Relaxed structures from a DFT study of one Zr atom on free-standing monolayer 1H-MoSe2 with two neighbouring empty Se columns

They can include metastable forms and reference structures, such as a clean host or a free molecule. Learned potentials proposed many of the starting structures, and made any amorphous part.

A slab (Mo27Se50Zr, net moment 2 μB), relaxed in r2SCAN+rVV10:
78
Lattice="14.8664 8.5831 0 -14.8664 8.5831 0 0 0 17" pbc="T T F"
Se 0.943 0.617 6.728
Se 0.756 4.141 6.706
Se 4.094 4.139 6.74
Se -5.781 4.311 6.735
Se -2.45 4.336 6.66
Se 7.484 4.324 6.721
Se 2.506 7.078 6.722
Se 5.833 7.133 6.717
Se -4.119 7.184 6.714
Se -0.801 7.169 6.698
Se 9.211 7.216 6.737
Se -9.037 10 6.711
Se -5.733 10.046 6.72
Se -2.43 10.043 6.716
Se 0.878 10.017 6.722
Se 4.158 10.019 6.73
Se 7.478 10.051 6.727
Se 10.94 10.058 6.73
Se -4.058 12.926 6.735
Se -0.806 12.915 6.669
Se -2.207 15.79 6.717
Se -7.442 7.184 6.75
Se 2.475 12.962 6.765
Se 5.717 12.963 6.782
Se -10.897 7.36 6.851
Mo 0.123 2.362 8.388
Mo -2.25 2.564 8.364
Mo 2.461 5.133 8.362
Mo 5.801 5.211 8.368
Mo -7.435 5.278 8.401
Mo -4.125 5.283 8.372
Mo -0.829 5.265 8.361
Mo 9.149 5.292 8.374
Mo -5.754 8.141 8.388
Mo -2.448 8.128 8.368
Mo 0.858 8.084 8.362
Mo 4.167 8.075 8.365
Mo 7.496 8.132 8.369
Mo -9.063 8.156 8.428
Mo 10.935 8.152 8.369
Mo -10.667 10.752 8.408
Mo -7.362 11.013 8.385
Mo -4.077 10.999 8.378
Mo -0.773 10.979 8.377
Mo 2.502 10.963 8.392
Mo 5.8 10.998 8.392
Mo 9.162 10.984 8.373
Mo 0.773 13.819 8.402
Mo -2.371 13.868 8.39
Mo -0.379 16.283 8.388
Mo -12.087 8.884 8.492
Mo 4.062 13.914 8.472
Se 0.769 4.181 10.016
Se 4.091 4.167 10.019
Se -5.754 4.299 10.029
Se 7.481 4.34 10.029
Se 2.505 7.077 9.997
Se 5.831 7.133 10.013
Se -4.098 7.179 10.034
Se -0.798 7.164 10.024
Se 9.209 7.221 10.002
Se -2.432 10.031 10.03
Se 0.862 9.976 10.024
Se 4.167 9.979 10.03
Se 7.494 10.035 10.027
Se -5.724 10.053 10.046
Se 10.947 10.064 10.005
Se -4.07 12.923 10.027
Se -2.228 15.814 10.032
Se -2.439 4.338 10.068
Se -7.391 7.178 10.06
Se -9.013 10.047 10.103
Se 2.496 12.847 10.141
Se -0.789 12.893 10.097
Se 5.776 12.916 10.06
Se 0.763 0.729 10.203
Se -10.775 7.352 10.19
Zr 1.525 15.36 10.34

A slab (Mo27Se50Zr), relaxed in r2SCAN+rVV10:
78
Lattice="14.8664 8.5831 0 -14.8664 8.5831 0 0 0 17" pbc="T T F"
Se 0.78 0.534 6.722
Se -2.423 4.35 6.744
Se 4.136 4.328 6.697
Se -8.958 9.979 6.676
Se -2.223 15.768 6.743
Se 0.786 4.083 6.817
Se -5.768 4.319 6.794
Se 7.503 4.34 6.765
Se 2.505 7.099 6.816
Se -7.469 7.179 6.809
Se -4.105 7.185 6.776
Se -0.775 7.155 6.791
Se 5.849 7.196 6.778
Se 9.226 7.221 6.781
Se -10.928 7.29 6.802
Se -5.696 10.042 6.76
Se -2.397 10.031 6.777
Se 0.9 10.021 6.805
Se 4.16 10.041 6.8
Se 7.499 10.063 6.789
Se 10.954 10.065 6.789
Se -4.035 12.911 6.766
Se -0.731 12.924 6.762
Se 5.723 12.94 6.828
Se 2.439 12.984 6.822
Mo -10.467 11.031 8.319
Mo -2.243 2.558 8.435
Mo 2.506 5.124 8.429
Mo -4.122 5.293 8.44
Mo 5.804 5.266 8.404
Mo -5.759 8.144 8.431
Mo -2.438 8.124 8.441
Mo 4.178 8.11 8.444
Mo 7.523 8.142 8.429
Mo 10.942 8.148 8.417
Mo -7.356 10.994 8.397
Mo -4.051 11 8.424
Mo -0.755 10.98 8.447
Mo 9.178 10.996 8.436
Mo -5.686 13.875 8.412
Mo -2.37 13.854 8.431
Mo -0.385 16.205 8.42
Mo 0.081 2.289 8.473
Mo -7.442 5.27 8.451
Mo -0.793 5.251 8.454
Mo -12.675 7.948 8.461
Mo 0.866 8.1 8.452
Mo -9.132 8.192 8.45
Mo 2.52 11.003 8.473
Mo 5.809 10.994 8.455
Mo 0.778 13.949 8.461
Mo 4.056 13.951 8.482
Se 7.502 4.344 10.046
Se 0.801 4.102 10.103
Se 4.137 4.227 10.088
Se -5.758 4.311 10.092
Se -2.433 4.34 10.139
Se 2.516 7.082 10.07
Se -7.445 7.194 10.078
Se -4.113 7.19 10.098
Se -0.785 7.162 10.108
Se 5.855 7.164 10.078
Se 9.231 7.213 10.053
Se -2.417 10.036 10.096
Se 0.882 10.012 10.109
Se 4.173 10.02 10.114
Se 7.516 10.044 10.089
Se -8.972 10.057 10.129
Se -5.711 10.059 10.074
Se 10.957 10.054 10.068
Se -4.05 12.915 10.078
Se -0.751 12.912 10.12
Se 5.751 12.922 10.098
Se 2.433 12.965 10.136
Se -2.25 15.782 10.083
Se -10.841 7.273 10.228
Se 0.53 0.554 10.324
Zr -11.735 9.768 10.27

A slab (Mo27Se50Zr), relaxed in r2SCAN+rVV10:
78
Lattice="14.8664 8.5831 0 -14.8664 8.5831 0 0 0 17" pbc="T T F"
Se -2.457 4.364 6.612
Se 10.811 10.009 6.604
Se 2.529 12.855 6.633
Se 0.714 4.216 6.656
Se 4.03 4.163 6.693
Se -5.773 4.303 6.653
Se -10.877 7.055 6.661
Se 2.462 7.083 6.702
Se 5.803 7.097 6.682
Se -7.49 7.169 6.67
Se -4.146 7.2 6.67
Se -0.839 7.183 6.687
Se 9.221 7.178 6.694
Se 12.733 7.389 6.715
Se -9.234 9.985 6.675
Se 0.83 10.018 6.686
Se 4.144 9.957 6.676
Se 7.479 9.979 6.661
Se -5.791 10.063 6.682
Se -2.45 10.088 6.682
Se 5.813 12.82 6.659
Se -7.422 12.873 6.684
Se -3.989 12.98 6.717
Se -0.668 13.033 6.708
Se -13.035 9.525 6.842
Mo -2.445 2.453 8.231
Mo 2.4 5.144 8.345
Mo -7.437 5.236 8.315
Mo 5.75 5.182 8.33
Mo -4.135 5.27 8.31
Mo -0.845 5.257 8.336
Mo 4.144 8.05 8.336
Mo -9.191 8.086 8.315
Mo -5.814 8.135 8.321
Mo 0.821 8.104 8.341
Mo 7.497 8.077 8.321
Mo -2.49 8.161 8.332
Mo 10.929 8.183 8.32
Mo 14.318 8.589 8.34
Mo -10.971 10.824 8.278
Mo 2.498 10.927 8.336
Mo 5.818 10.917 8.324
Mo -7.494 10.96 8.32
Mo -4.098 11.031 8.336
Mo -0.78 11.031 8.344
Mo 9.137 10.972 8.299
Mo 4.171 13.742 8.34
Mo -5.716 13.854 8.331
Mo 1.128 13.955 8.338
Mo 0.438 2.424 8.388
Mo -12.595 7.497 8.396
Mo -2.289 14.003 8.352
Se 4.037 4.137 9.935
Se -9.254 9.995 9.922
Se -5.775 4.301 9.957
Se -2.473 4.276 9.99
Se -10.819 7.053 10.044
Se 2.47 7.088 9.983
Se 5.813 7.097 9.975
Se -7.49 7.169 9.961
Se -4.156 7.185 9.972
Se -0.85 7.182 9.985
Se 9.215 7.185 9.955
Se 12.752 7.408 10.025
Se 0.837 10.017 9.995
Se 4.156 9.962 9.986
Se 7.492 9.984 9.966
Se -5.805 10.053 9.967
Se -2.458 10.08 9.995
Se 10.838 10.059 9.996
Se 2.535 12.85 10.039
Se 5.832 12.814 9.991
Se -7.422 12.866 9.967
Se -4.008 12.973 9.963
Se -0.657 13.025 9.976
Se 0.719 4.221 10.092
Se -13.584 9.227 10.118
Zr -1.228 1.545 10.396

A slab (Mo27Se50Zr, net moment 2 μB), relaxed in r2SCAN+rVV10:
78
Lattice="14.8664 8.5831 0 -14.8664 8.5831 0 0 0 17" pbc="T T F"
Se 0.568 0.633 6.707
Se -2.316 15.705 6.743
Se 0.997 4.15 6.824
Se 4.175 4.285 6.817
Se 7.492 4.327 6.817
Se -4.06 7.1 6.841
Se -7.446 7.199 6.831
Se 5.85 7.205 6.849
Se 9.195 7.203 6.849
Se -10.831 7.298 6.771
Se -5.755 10.002 6.806
Se -2.419 9.96 6.823
Se -9.142 10.102 6.801
Se -4.095 12.852 6.807
Se -0.806 12.87 6.774
Se -2.314 4.153 6.913
Se -5.722 4.297 6.861
Se -0.724 7.061 6.876
Se 2.562 7.168 6.861
Se 0.906 10.021 6.872
Se 10.944 10.026 6.904
Se 4.151 10.095 6.883
Se 7.495 10.07 6.869
Se 2.404 13.024 6.884
Se 5.737 12.965 6.882
Mo -12.446 8.563 8.228
Mo -9.145 8.234 8.441
Mo -0.558 16.183 8.429
Mo 1.399 2.353 8.485
Mo 4.043 2.416 8.468
Mo -0.687 5.124 8.533
Mo -4.032 5.199 8.507
Mo 2.572 5.238 8.507
Mo -7.419 5.291 8.496
Mo 5.853 5.273 8.486
Mo -5.746 8.101 8.471
Mo -2.408 8.055 8.493
Mo 0.907 8.092 8.52
Mo 7.516 8.145 8.504
Mo 10.904 8.107 8.497
Mo 4.196 8.153 8.52
Mo -4.091 10.937 8.464
Mo -0.79 10.944 8.486
Mo -7.404 10.996 8.464
Mo 5.811 11.039 8.524
Mo 9.187 10.974 8.513
Mo 2.492 11.058 8.542
Mo -5.713 13.84 8.475
Mo -2.431 13.793 8.463
Mo 0.645 13.914 8.507
Mo 4.053 13.995 8.513
Mo -2.263 2.283 8.602
Se -0.3 1.128 10.02
Se -5.733 4.312 10.149
Se -4.081 7.127 10.138
Se -7.46 7.228 10.102
Se 9.201 7.171 10.134
Se -5.759 10.01 10.121
Se -2.442 9.974 10.135
Se -9.131 10.089 10.121
Se -4.091 12.846 10.123
Se -7.365 12.892 10.128
Se 5.753 12.988 10.142
Se -2.354 4.207 10.183
Se 1.019 4.152 10.205
Se 4.202 4.257 10.152
Se -0.742 7.084 10.154
Se 2.563 7.156 10.172
Se 5.863 7.179 10.157
Se -10.797 7.36 10.216
Se 0.866 10.021 10.163
Se 10.881 9.993 10.173
Se 4.164 10.083 10.179
Se 7.501 10.059 10.161
Se -0.835 12.85 10.169
Se 2.403 13.093 10.22
Se -2.293 15.675 10.151
Zr 1.423 16.02 10.293

A slab (Mo27Se50Zr, net moment 2 μB), relaxed in r2SCAN+rVV10:
78
Lattice="14.8664 8.5831 0 -14.8664 8.5831 0 0 0 17" pbc="T T F"
Se 0.776 0.547 6.722
Se 4.136 4.342 6.697
Se -2.424 4.363 6.745
Se -8.959 9.992 6.676
Se -2.225 15.781 6.743
Se 0.786 4.094 6.817
Se -5.769 4.332 6.794
Se 7.502 4.353 6.766
Se 2.505 7.112 6.816
Se -7.47 7.194 6.81
Se -4.107 7.198 6.776
Se -0.776 7.168 6.791
Se 5.848 7.209 6.778
Se 9.225 7.234 6.782
Se -10.93 7.305 6.801
Se -2.398 10.044 6.778
Se 0.899 10.035 6.804
Se -5.698 10.055 6.762
Se 4.159 10.054 6.799
Se 7.498 10.077 6.789
Se 10.954 10.078 6.789
Se -4.037 12.924 6.767
Se -0.733 12.937 6.762
Se 2.438 12.997 6.822
Se 5.722 12.954 6.828
Mo -10.466 11.045 8.319
Mo -2.244 2.572 8.435
Mo 2.505 5.137 8.429
Mo -4.123 5.306 8.44
Mo 5.803 5.281 8.405
Mo 9.179 5.305 8.413
Mo -2.439 8.137 8.441
Mo 4.178 8.123 8.443
Mo -5.76 8.157 8.432
Mo 7.522 8.156 8.429
Mo 10.941 8.16 8.417
Mo -7.358 11.007 8.398
Mo -4.052 11.013 8.425
Mo -0.756 10.994 8.447
Mo 9.177 11.01 8.436
Mo -2.372 13.866 8.431
Mo -0.388 16.217 8.42
Mo 0.08 2.301 8.474
Mo -7.443 5.284 8.451
Mo -0.793 5.263 8.453
Mo -12.677 7.962 8.46
Mo 0.865 8.114 8.452
Mo -9.134 8.206 8.451
Mo 2.519 11.016 8.472
Mo 5.808 11.008 8.455
Mo 0.776 13.961 8.46
Mo 4.055 13.965 8.482
Se 7.5 4.357 10.047
Se 0.801 4.115 10.103
Se 4.137 4.241 10.089
Se -5.759 4.325 10.091
Se -2.434 4.354 10.139
Se 2.516 7.096 10.069
Se -7.447 7.208 10.078
Se -4.114 7.203 10.098
Se -0.786 7.175 10.107
Se 5.854 7.178 10.078
Se 9.229 7.227 10.054
Se -2.418 10.049 10.096
Se 0.881 10.025 10.109
Se 4.172 10.033 10.113
Se -8.973 10.07 10.132
Se -5.712 10.072 10.074
Se 7.515 10.058 10.088
Se 10.957 10.067 10.069
Se -4.052 12.928 10.079
Se -0.752 12.925 10.121
Se 5.749 12.936 10.097
Se 2.432 12.978 10.135
Se -2.251 15.795 10.084
Se -10.843 7.287 10.227
Se 0.529 0.566 10.324
Zr -11.736 9.783 10.268

A slab (Mo27Se50Zr, net moment 2 μB), relaxed in r2SCAN+rVV10:
78
Lattice="14.8664 8.5831 0 -14.8664 8.5831 0 0 0 17" pbc="T T F"
Se 0.799 0.478 6.752
Se -5.779 4.357 6.849
Se -2.473 4.376 6.786
Se 4.264 4.434 6.763
Se -10.941 7.238 6.833
Se -4.115 7.212 6.837
Se 5.894 7.258 6.832
Se -8.987 10.049 6.774
Se -2.395 10.022 6.838
Se 0.886 9.983 6.848
Se 4.172 10.038 6.835
Se -5.688 10.056 6.829
Se 7.493 10.086 6.839
Se 10.838 10.063 6.807
Se -4.005 12.917 6.85
Se -0.716 12.908 6.813
Se 2.467 12.913 6.829
Se 5.764 12.932 6.848
Se -2.236 15.795 6.811
Se 0.845 3.985 6.896
Se -0.77 7.112 6.851
Se 2.538 7.113 6.86
Se -7.497 7.23 6.885
Se 9.241 7.228 6.866
Se -7.32 12.938 6.865
Zr 2.285 2.115 8.5
Mo -0.286 2.178 8.5
Mo -2.532 2.576 8.5
Mo 4.554 2.68 8.5
Mo -0.81 5.196 8.5
Mo 2.586 5.186 8.5
Mo -7.451 5.293 8.5
Mo -4.133 5.326 8.5
Mo 5.89 5.386 8.5
Mo -12.786 7.616 8.5
Mo -2.424 8.116 8.5
Mo 0.88 8.07 8.5
Mo 4.202 8.139 8.5
Mo -9.213 8.222 8.5
Mo -5.758 8.172 8.5
Mo 7.543 8.191 8.5
Mo 10.932 8.191 8.5
Mo -7.312 10.981 8.5
Mo -4.031 10.993 8.5
Mo -0.747 10.971 8.5
Mo 2.519 10.968 8.5
Mo 5.807 11.011 8.5
Mo 9.134 11.025 8.5
Mo -5.648 13.886 8.5
Mo -2.321 13.864 8.5
Mo 0.856 13.872 8.5
Mo 4.082 13.883 8.5
Mo -0.467 16.244 8.5
Se 0.845 3.985 10.104
Se -0.77 7.112 10.149
Se 2.538 7.113 10.14
Se -7.496 7.23 10.115
Se 9.241 7.228 10.134
Se -7.32 12.938 10.135
Se -4.005 12.917 10.15
Se 0.799 0.478 10.248
Se -5.779 4.357 10.15
Se -2.473 4.377 10.214
Se 4.264 4.434 10.237
Se -10.941 7.238 10.167
Se -4.115 7.213 10.162
Se 5.894 7.257 10.168
Se -8.987 10.049 10.226
Se -2.394 10.022 10.161
Se 0.886 9.983 10.151
Se 4.172 10.039 10.165
Se -5.688 10.056 10.171
Se 7.493 10.087 10.161
Se 10.838 10.063 10.194
Se -0.716 12.908 10.187
Se 2.468 12.913 10.171
Se 5.764 12.932 10.151
Se -2.236 15.795 10.189

A slab (Mo27Se50Zr), relaxed in r2SCAN+rVV10:
78
Lattice="14.8664 8.5831 0 -14.8664 8.5831 0 0 0 17" pbc="T T F"
Se 0.531 0.569 6.676
Zr -11.735 9.784 6.731
Se -10.841 7.289 6.774
Se 0.802 4.117 6.899
Se 4.138 4.244 6.912
Se -5.758 4.326 6.911
Se -2.434 4.356 6.864
Se 2.516 7.098 6.932
Se -7.445 7.209 6.924
Se -4.113 7.205 6.904
Se -0.785 7.176 6.895
Se 5.855 7.18 6.923
Se 9.231 7.229 6.948
Se 0.882 10.026 6.893
Se 4.173 10.035 6.888
Se -8.972 10.071 6.87
Se -5.711 10.074 6.927
Se -2.417 10.051 6.905
Se 7.516 10.059 6.914
Se 10.957 10.069 6.934
Se -4.05 12.93 6.922
Se -0.751 12.927 6.881
Se 5.751 12.937 6.904
Se 2.433 12.98 6.866
Se -2.25 15.797 6.917
Se 7.501 4.359 6.955
Mo 0.08 2.302 8.528
Mo -0.793 5.265 8.549
Mo -12.674 7.964 8.541
Mo 0.866 8.116 8.55
Mo 2.52 11.018 8.529
Mo 5.809 11.009 8.547
Mo 0.777 13.963 8.541
Mo 4.056 13.967 8.519
Mo -2.244 2.573 8.567
Mo 2.506 5.139 8.572
Mo -7.442 5.286 8.551
Mo -4.122 5.308 8.563
Mo 5.804 5.282 8.596
Mo 9.181 5.306 8.588
Mo -2.437 8.139 8.56
Mo 4.178 8.125 8.558
Mo -9.133 8.207 8.55
Mo -5.759 8.159 8.57
Mo 7.524 8.157 8.573
Mo 10.942 8.163 8.585
Mo -7.357 11.009 8.603
Mo -4.051 11.015 8.576
Mo -0.754 10.995 8.555
Mo 9.178 11.011 8.567
Mo -2.37 13.869 8.57
Mo -0.385 16.219 8.581
Mo -10.466 11.047 8.682
Se 0.787 4.096 10.184
Se -5.768 4.334 10.209
Se 7.503 4.355 10.235
Se 2.506 7.114 10.185
Se -7.469 7.195 10.192
Se -4.105 7.201 10.226
Se -0.775 7.17 10.211
Se 5.849 7.211 10.223
Se 9.226 7.236 10.22
Se -10.929 7.306 10.199
Se -2.397 10.047 10.224
Se 0.9 10.036 10.197
Se -5.696 10.057 10.24
Se 4.16 10.056 10.202
Se 7.499 10.078 10.213
Se 10.954 10.08 10.214
Se -4.036 12.926 10.234
Se -0.732 12.94 10.239
Se 2.439 12.999 10.179
Se 5.723 12.955 10.174
Se 0.779 0.549 10.279
Se 4.137 4.343 10.304
Se -2.423 4.365 10.258
Se -8.958 9.994 10.324
Se -2.223 15.783 10.258

A slab (Mo27Se50Zr, net moment 2 μB), relaxed in r2SCAN+rVV10:
78
Lattice="14.8664 8.5831 0 -14.8664 8.5831 0 0 0 17" pbc="T T F"
Se -0.402 1.394 6.583
Se 10.865 9.993 6.641
Se 0.999 4.194 6.734
Se -5.755 4.305 6.688
Se -2.372 4.266 6.658
Se -7.48 7.2 6.723
Se -4.085 7.156 6.714
Se 9.222 7.161 6.739
Se -5.739 10.034 6.736
Se 7.475 10.033 6.722
Se -9.141 10.061 6.735
Se 4.169 4.215 6.766
Se -0.735 7.122 6.753
Se 2.556 7.118 6.796
Se 5.845 7.147 6.761
Se -11.086 7.386 6.756
Se -2.41 10.002 6.781
Se 0.888 10.013 6.815
Se 4.155 10.04 6.776
Se -7.362 12.898 6.756
Se -4.019 12.889 6.792
Se -0.762 12.853 6.807
Se 2.419 12.981 6.803
Se 5.704 12.967 6.771
Se -2.078 15.732 6.844
Zr 0.826 15.993 6.769
Mo -2.29 2.281 8.219
Mo -4.068 5.215 8.325
Mo 9.189 10.968 8.325
Mo 1.18 2.231 8.379
Mo -0.724 5.164 8.36
Mo 2.559 5.168 8.438
Mo 5.845 5.23 8.42
Mo -7.424 5.28 8.357
Mo -5.765 8.109 8.367
Mo -2.422 8.063 8.398
Mo 0.896 8.073 8.439
Mo 4.204 8.111 8.429
Mo 7.53 8.121 8.382
Mo 10.935 8.116 8.357
Mo -9.176 8.166 8.381
Mo -10.801 10.9 8.421
Mo -7.399 10.98 8.395
Mo -4.084 10.956 8.423
Mo 5.819 11.009 8.394
Mo -5.692 13.847 8.409
Mo 4.032 13.979 8.442
Mo -0.779 10.94 8.479
Mo 2.531 11.011 8.465
Mo -2.35 13.789 8.485
Mo 0.784 13.777 8.533
Mo 14.177 8.546 8.623
Mo -12.293 8.718 8.583
Se -2.374 4.148 9.933
Se 0.892 4.09 10.037
Se -5.728 4.289 9.98
Se -4.102 7.098 10.014
Se -0.771 7.062 10.049
Se -7.458 7.187 10.003
Se 9.236 7.207 10.02
Se -9.111 10.035 10.047
Se 7.538 10.05 10.011
Se 10.947 10.021 9.961
Se 5.775 12.958 10.02
Se 4.172 4.202 10.094
Se 2.559 7.109 10.082
Se 5.885 7.16 10.062
Se -10.843 7.339 10.13
Se -2.456 9.947 10.084
Se -5.76 9.992 10.052
Se 0.897 9.983 10.105
Se 4.213 10.036 10.081
Se -7.355 12.884 10.059
Se -4.077 12.871 10.09
Se 2.505 12.939 10.149
Se -2.27 15.811 10.103
Se -0.816 12.818 10.205
Se 0.884 0.538 10.417

A slab (Mo27Se50Zr, net moment 2 μB), relaxed in r2SCAN+rVV10:
78
Lattice="14.8664 8.5831 0 -14.8664 8.5831 0 0 0 17" pbc="T T F"
Se 0.836 0.638 6.67
Se -0.858 12.853 6.681
Se -2.337 15.753 6.691
Se -2.417 4.283 6.844
Se -4.127 7.156 6.842
Se -0.8 7.153 6.835
Se -10.745 7.25 6.77
Se -2.487 10.008 6.808
Se 0.873 10.005 6.824
Se -4.132 12.895 6.816
Se 2.44 12.965 6.779
Se 0.784 4.104 6.921
Se -5.76 4.292 6.863
Se 7.426 4.318 6.881
Se 2.504 7.078 6.871
Se 5.812 7.139 6.882
Se -7.437 7.189 6.864
Se 9.189 7.21 6.867
Se -9.181 10.044 6.889
Se -5.814 10.043 6.861
Se 4.142 10.017 6.853
Se 7.502 10.028 6.862
Se 10.983 10.071 6.881
Se 5.769 12.904 6.854
Se 4.077 4.138 6.969
Mo -0.329 16.123 8.164
Mo -12.267 8.482 8.316
Mo 0.65 13.875 8.344
Mo -0.814 10.965 8.439
Mo -2.404 13.846 8.42
Mo -7.436 5.266 8.506
Mo -4.123 5.262 8.515
Mo -0.823 5.268 8.517
Mo 9.131 5.278 8.501
Mo -5.77 8.13 8.509
Mo -2.465 8.121 8.486
Mo 0.854 8.101 8.493
Mo 4.144 8.101 8.518
Mo 7.499 8.126 8.516
Mo 10.953 8.138 8.472
Mo -9.106 8.162 8.517
Mo -7.458 10.993 8.542
Mo -4.115 10.995 8.482
Mo 2.477 11.024 8.48
Mo 5.8 10.983 8.5
Mo 9.181 10.975 8.513
Mo 4.074 13.913 8.462
Mo 0.247 2.311 8.593
Mo -2.165 2.506 8.562
Mo 2.454 5.178 8.554
Mo 5.786 5.235 8.556
Mo -10.808 10.804 8.644
Se -2.034 15.841 10.007
Se -10.814 7.219 10.14
Se 9.242 7.211 10.125
Se -2.454 10.04 10.128
Se 0.841 10.037 10.115
Se 4.126 10.048 10.146
Se 10.976 10.029 10.142
Se -4.059 12.928 10.122
Se -0.818 12.9 10.1
Se 5.736 12.912 10.126
Se 2.363 13.05 10.126
Se 0.734 4.237 10.2
Se 4.108 4.243 10.216
Se -5.766 4.293 10.16
Se -2.433 4.321 10.218
Se 7.474 4.333 10.183
Se 2.484 7.131 10.173
Se -7.429 7.176 10.161
Se -4.111 7.174 10.162
Se -0.811 7.19 10.156
Se 5.823 7.174 10.177
Se -9.099 10.032 10.246
Se -5.759 10.048 10.16
Se 7.494 10.04 10.159
Se 2.015 1.396 10.33
Zr 1.344 15.954 10.307

A slab (Mo27Se50Zr, net moment 2 μB), relaxed in r2SCAN+rVV10:
78
Lattice="14.8664 8.5831 0 -14.8664 8.5831 0 0 0 17" pbc="T T F"
Se -13.975 9.053 6.583
Se -2.49 4.385 6.795
Se 0.829 4.149 6.896
Se -5.802 4.32 6.895
Se -4.157 7.241 6.916
Se -0.814 7.182 6.911
Se 0.836 10.015 6.941
Se 4.126 9.994 6.938
Se 7.452 10.005 6.919
Se 10.82 10.032 6.851
Se -2.466 10.08 6.948
Se 5.745 12.9 6.918
Se 2.42 12.957 6.906
Se -2.222 15.808 6.87
Se 4.072 4.179 7.039
Se 7.445 4.32 7.021
Se 2.491 7.069 6.98
Se 5.802 7.118 6.989
Se -7.498 7.224 6.952
Se 9.201 7.191 6.98
Se -10.903 7.271 6.963
Se -5.801 10.091 6.986
Se -4.047 12.952 6.997
Se -0.753 12.96 6.953
Se -9.22 10.07 7.068
Mo 1.18 2.122 8.376
Mo -0.303 16.374 8.417
Mo -2.46 2.52 8.467
Mo -0.882 5.227 8.515
Mo -4.136 5.293 8.521
Mo 9.137 10.973 8.535
Mo 2.428 5.143 8.644
Mo -7.456 5.275 8.562
Mo 9.152 5.294 8.644
Mo -12.658 7.95 8.621
Mo -9.165 8.132 8.64
Mo -2.469 8.147 8.577
Mo 0.839 8.093 8.592
Mo 4.135 8.089 8.618
Mo 7.492 8.127 8.606
Mo -5.805 8.154 8.602
Mo 10.957 8.189 8.558
Mo -4.094 11.026 8.633
Mo -0.791 11.005 8.605
Mo 2.474 10.994 8.58
Mo 5.79 10.975 8.571
Mo 4.064 13.871 8.563
Mo -2.34 13.951 8.619
Mo 0.841 13.992 8.579
Mo 5.771 5.229 8.676
Mo -7.449 11.003 8.675
Mo 3.987 2.347 8.782
Zr -0.562 1.375 10.232
Se 0.664 4.021 10.156
Se -5.772 4.312 10.185
Se -2.487 4.321 10.193
Se -0.828 7.124 10.209
Se -7.463 7.163 10.248
Se -4.132 7.174 10.22
Se 9.245 7.248 10.229
Se 12.807 7.412 10.243
Se 0.852 10.015 10.244
Se 4.134 10.035 10.24
Se 7.485 10.053 10.224
Se 10.9 10.085 10.197
Se 5.753 12.898 10.205
Se 2.433 12.953 10.234
Se 7.473 4.336 10.313
Se -10.867 7.126 10.266
Se 2.458 7.104 10.261
Se 5.819 7.181 10.279
Se -9.119 10.009 10.342
Se -5.759 10.047 10.286
Se -2.44 10.041 10.264
Se -4.024 12.966 10.277
Se -0.716 12.974 10.265
Se 4.088 4.265 10.36
Se -12.593 9.738 10.417

A slab (Mo27Se50Zr), relaxed in r2SCAN+rVV10:
78
Lattice="14.8664 8.5831 0 -14.8664 8.5831 0 0 0 17" pbc="T T F"
Se -2.45 4.395 6.529
Se -13.739 9.225 6.493
Se -8.977 10.016 6.548
Se 0.747 4.139 6.588
Se 4.102 4.155 6.618
Se -5.748 4.28 6.649
Se 2.491 7.087 6.626
Se 5.804 7.145 6.646
Se -7.378 7.168 6.598
Se -4.094 7.209 6.606
Se -0.786 7.193 6.604
Se -10.784 7.353 6.619
Se 4.162 10.028 6.623
Se -5.712 10.069 6.612
Se -2.428 10.064 6.633
Se 0.871 10.057 6.635
Se 5.766 12.935 6.639
Se 2.469 12.975 6.588
Se 7.484 4.337 6.662
Se 9.149 7.186 6.716
Se 7.501 10.047 6.681
Se -0.858 12.954 6.672
Se 10.92 9.991 6.81
Se -4.041 12.982 6.759
Se 12.724 7.396 7.186
Mo 0.201 16.08 8.088
Mo 0.17 2.353 8.262
Mo -2.31 2.724 8.306
Mo 2.452 5.117 8.251
Mo 5.767 5.212 8.287
Mo -7.406 5.282 8.276
Mo -4.115 5.317 8.275
Mo -0.812 5.282 8.269
Mo -2.432 8.143 8.275
Mo 0.86 8.116 8.264
Mo 4.131 8.097 8.274
Mo 7.434 8.123 8.333
Mo -9.003 8.151 8.259
Mo -5.741 8.151 8.265
Mo -11.951 8.883 8.26
Mo -10.586 10.761 8.261
Mo -7.355 10.995 8.285
Mo -4.085 10.979 8.31
Mo -0.784 10.989 8.306
Mo 2.526 11.011 8.272
Mo 5.792 11.003 8.293
Mo 9.151 10.998 8.345
Mo 0.826 13.847 8.278
Mo 4.09 13.937 8.267
Mo 9.091 5.284 8.377
Mo 10.641 8.033 8.538
Mo -2.412 13.83 8.513
Zr 13.319 8.871 9.554
Se 0.776 4.131 9.905
Se 4.072 4.139 9.911
Se -5.759 4.35 9.947
Se 2.481 7.07 9.895
Se 5.737 7.13 9.945
Se -7.386 7.179 9.929
Se -4.102 7.214 9.933
Se -0.774 7.19 9.93
Se -10.777 7.348 9.897
Se 0.899 10.025 9.93
Se 4.144 10.027 9.937
Se 5.76 12.956 9.913
Se 7.404 4.285 9.967
Se -2.444 4.458 10.016
Se -13.818 9.075 10.024
Se -9.001 9.999 9.985
Se -5.741 10.021 9.954
Se -2.421 10.025 9.962
Se 7.445 10.064 9.97
Se -4.157 12.803 10.025
Se -0.707 12.884 10.043
Se 2.512 12.994 9.96
Se 8.936 7.152 10.104
Se 10.933 10.113 10.056
Se -2.814 15.471 10.507
